Cr<sub>2</sub>Zn (P-3m1, no. 164), double counting: fixed, kelvin: 600 by PBEsol+DMFT at 600 K with a fixed double counting, paramagnetic → energy gap from paramagnetic DMFT 0.0 eV, ratio of the DMFT effective mass to the band mass 1.40, Sommerfeld constant per formula unit calculated within DMFT 4.0 mJ/(mol K²), largest dynamically screened local magnetic moment along a single axis in the paramagnetic phase (DMFT) 0.30 Bohr magnetons, maximum DMFT instantaneous local moment √⟨m_z²⟩ 2.16 Bohr magnetons
CaHg<sub>2</sub>As<sub>2</sub> (P-3m1, no. 164) by r²SCAN+rVV10 → ΔE<sub>f</sub> -0.47 eV per atom
BiInO<sub>2</sub> (P6<sub>3</sub>/mmc, no. 194) by r²SCAN+rVV10 → shear modulus μ 42 GPa, modulus of elasticity 113 GPa
InAlSe2S (Cc) by DFT-r2SCAN → atomic volume 26.6 Å^3/atom
AgPtSe<sub>2</sub> (R3m, no. 160) by r²SCAN+rVV10 → ΔE<sub>f</sub> -0.14 eV per atom
Mo<sub>3</sub>O<sub>4</sub>(OH)<sub>2</sub> (P2<sub>1</sub>/c, no. 14) by r²SCAN+U → crystal density 5.77 g/cc
Rh<sub>3</sub>IrW<sub>2</sub>O<sub>12</sub> (Cmm2, no. 35) by r²SCANh → atomic volume 10.7 Å^3/atom
Ba5CuC2O2 (Cm) by DFT-r2SCAN → crystal density 4.90 g/cc, E<sub>hull</sub> (compound itself excluded from the hull) 55 meV atom⁻¹, atomization energy per atom 4.60 eV per atom, electronic density of states at the Fermi level N(E<sub>F</sub>) 0.17 per eV per atom
MnTe6O13 (R-3) by r²SCAN+U → shear modulus μ 31 GPa, modulus of elasticity 75 GPa
Ba2Sb (I4/mmm) by r²SCAN+rVV10 (remark: the magnetic order is undecided) → magnetization M 0.11 μB/atom
Ba<sub>3</sub>Sn<sub>3</sub>N<sub>4</sub> (P2<sub>1</sub>, no. 4) by DFT-r2SCAN → magnetization M 0.00 μB/atom
Y2Cr2S5 (P21) by r²SCAN+rVV10 → atomic volume 19.7 Å^3/atom